Computed values

[r2SCAN] interstitial H near the interface of amorphous Al2O3 on amorphous InGaZn4O7, 1.7 Å into the amorphous InGaZn4O7 from interface 2, bonded to 1 O at charge +1, bonded to 2 Zn at charge -1 (remark: one site in one model; shallow levels aren't counted; its depth differs with its charge): charge state stable throughout the band gap of amorphous InGaZn4O7 = 1 e
[r2SCAN] near-interfacial H_i defect in an a-HfO2/a-InGaZn4O7 stack, depth of 5.8 Å in amorphous InGaZn4O7 from interface 1, 1 O neighbor(s) in charge state +1, 1 In neighbor(s) in charge state -1 (remark: one site in one model; shallow levels aren't counted): charge state stable throughout the band gap of amorphous InGaZn4O7 = 1 e